Simulation summary

Calculations on MgZn2WO6 in R3 with AM05 yield a hole mass (harmonic mean over directions) of 1.873 m_e.
With PBEsol, we obtain for Cd2HgZnTe4 in P-4m2 (remark: doubtful: the gap is so narrow that the bands may be inverted) a hole mass (harmonic mean over directions) of 0.076 m_e.
Calculations on Na2HgSnSSe3 in Cm with v2-sregTM (remark: doubtful) yield a hole mass (harmonic mean over directions) of 1.291 m_e.
Calculations on tetragonal AgCuAl2S4 in I-42m with LDA yield a hole mass (harmonic mean over directions) of 0.512 m_e, a shear modulus (Hill average) of 28.57 GPa, a Young's modulus (Hill average) of 77.61 GPa, an elastic constant C11 of 116.1 GPa and an elastic constant C12 of 82.64 GPa.
Calculations on monoclinic RbInI2 in C2/c with PBEsol yield a hole mass (harmonic mean over directions) of 0.482 m_e, a shear modulus (Hill average) of 4.45 GPa, a Young's modulus (Hill average) of 12.00 GPa, a highest zone-centre vibration of the computed cell of 97.16 cm⁻¹, a Poisson's ratio (Hill average) of 0.347 and a longitudinal speed of sound in a polycrystal of 2.106 km/s.
Calculations on cubic Cu6AsN in Fm-3m with BLYP (remark: doubtful) yield a hole mass (harmonic mean over directions) of 1.688 m_e.
Calculations on rhombohedral magnesium metasilicate in R3c with r2SCAN yield a hole mass (harmonic mean over directions) of 1.808 m_e.
With PBEsol, we obtain for tetragonal Ti2Pt2InBi in I-42d a hole mass (harmonic mean over directions) of 0.736 m_e, a shear modulus (Hill average) of 48.18 GPa, a Young's modulus (Hill average) of 129.3 GPa, an elastic constant C11 of 192.1 GPa, an elastic constant C12 of 109.8 GPa and an elastic constant C13 of 108.2 GPa.
Calculations on triclinic SiGe3N4O2 in P1 with PBEsol yield a hole mass (harmonic mean over directions) of 1.640 m_e, a shear modulus (Hill average) of 68.84 GPa, a Young's modulus (Hill average) of 171.5 GPa, a highest zone-centre vibration of the computed cell of 931.2 cm⁻¹, an energy of mixing from Ge2N2O and Si2N2O in the Cc structure of -3.975 meV/atom and a Poisson's ratio (Hill average) of 0.245.
With r²SCAN+D3(BJ), we obtain for HfRuI4Br2 in C2/m (remark: doubtful) a hole mass (harmonic mean over directions) of 4.739 m_e.
Calculations on trigonal Sc2GaN3 in P-3m1 with PBEsol yield a hole mass (harmonic mean over directions) of 0.629 m_e, a shear modulus (Hill average) of 116.6 GPa, a Young's modulus (Hill average) of 296.6 GPa, an elastic constant C11 of 421.3 GPa and an elastic constant C12 of 133.4 GPa.
Calculations on rhombohedral barium hexafluoroplumbate in R-3 with PBEsol+D3 (remark: doubtful) yield a hole mass (harmonic mean over directions) of 5.805 m_e.
Calculations on rhombohedral Rb3TaSeTe3 in R3m with r2SCAN yield a hole mass (harmonic mean over directions) of 0.889 m_e.
With r2SCAN, we obtain for hexagonal RbCdSb in P6_3/mmc a hole mass (harmonic mean over directions) of 0.070 m_e.
Calculations on tetragonal In4GaAs5 in I-4 with TASK yield a hole mass (harmonic mean over directions) of 0.098 m_e.
With TM, we obtain for monoclinic Hg3TeS2 in C2 a hole mass (harmonic mean over directions) of 1.048 m_e.
With HLE17, we obtain for B3N2P in C222 a hole mass (harmonic mean over directions) of 0.463 m_e.
With r²SCAN+D3(BJ)-ATM, we obtain for monoclinic YLuTi2N2O4 in C2 a hole mass (harmonic mean over directions) of 0.956 m_e and a highest zone-centre vibration of the computed cell of 889.1 cm⁻¹.
Calculations on La5LiS8 in I-4 with r2SCAN (remark: doubtful) yield a hole mass (harmonic mean over directions) of 1.006 m_e.
With TASK, we obtain for orthorhombic K2LiI2Br in Immm (remark: doubtful) a hole mass (harmonic mean over directions) of 1.482 m_e.
Calculations on orthorhombic B6NP5 in Pmm2 with r²SCAN+D3(BJ)-ATM yield a hole mass (harmonic mean over directions) of 0.277 m_e.
Calculations on monoclinic Rb2LaBiS4 in P2/m with r2SCAN yield a hole mass (harmonic mean over directions) of 0.721 m_e and a highest zone-centre vibration of the computed cell of 257.4 cm⁻¹.
With PBEsol, we obtain for monoclinic SnZrGe2O7 in C2 a hole mass (harmonic mean over directions) of 1.825 m_e.
With r2SCAN, we obtain for rhombohedral AlB4N5 in R3m a hole mass (harmonic mean over directions) of 0.931 m_e.